With HSE06 on r2SCAN geometries, we obtain for an O atom (bonded to 2 In and 1 Ga; 3.90 Å from the defect) at interstitial H (charge -1; as a hydroxyl; nearest metals Zn at 2.4 Å, Ga at 2.4 Å, Zn at 2.5 Å, In at 2.7 Å and In at 2.8 Å) in amorphous InGaZnO4 (remark: such values missed their lab check; a learned potential made the glass; metals trap two of the electrons, and in HSE06 such forms are almost never as stable as charge +1) a ¹⁷O NMR quadrupolar coupling parameter C_Q of 4.06 MHz.